First-principles data

bare Cu(111) vs. methylated amorphous SiO2 standing in for SiOCH, σ(Si-CH3) = 2.8 nm⁻², σ(OH) = 1.4 nm⁻², initial uptake of RuO4 after the inhibitor (dimethylamino)dimethyl(octyl)silane (100 Pa; a full layer wherever it stays), P_prec = 10 Pa | transition-state theory on r2SCAN+rVV10 (no better than guessing on published processes) (remark: this method missed its lab check on sticking probabilities; first steps on ideal surfaces, not a film's selectivity; one patch of a glass that a learned potential made; the limits are for a further step that takes 1 s or no time; the slab may have a lower form; this approach missed its lab check on selectivity; uptake on Cu(111) may be too high; uptake on SiOCH may be too low) | lower bound on the base-10 logarithm of the uptake rate on Cu(111) relative to SiOCH at 350 °C: 7.6 | orders of magnitude by which uptake on Cu(111) is faster than on SiOCH at 350 °C, upper limit: 10.5